Simulation summary

Na2AlGaS3Te (No. 1) by r²SCAN → ΔHf -1.15 eV/atom
NaSr2LaSe4 (No. 10) by r²SCAN → ΔHf -2.18 eV/atom
VRuTaO6 (No. 102) by GGA-PBEsol → ΔHf -2.17 eV/atom
Mg2Zn3O5 (No. 44) by HSE (remark: doubtful: it includes the strain energy of another functional's geometry) → ΔHf -1.99 eV/atom
GaAl3BAs5 (No. 160) by r²SCAN → ΔHf -0.35 eV/atom
KMg2Cd2P3 (No. 166) by PBEsol+D3(BJ) → ΔHf -0.42 eV/atom
Al5As4Sb (No. 119) by r²SCAN → ΔHf -0.53 eV/atom
AuAg4Sn (No. 12) by HSE → ΔHf -0.04 eV/atom
TiV2Ir (No. 216) by RPA@r²SCAN → ΔHf -0.50 eV/atom
MoWTi2Si2Ge6 (No. 5) by rev-vdW-DF2 → ΔHf -0.25 eV/atom
titanium(IV) phosphide (No. 62) by r²SCAN → ΔHf -0.96 eV/atom
In2Au3P5 (No. 160) by MS-PBEl (remark: doubtful: it includes the strain energy of another functional's geometry) → ΔHf 0.16 eV/atom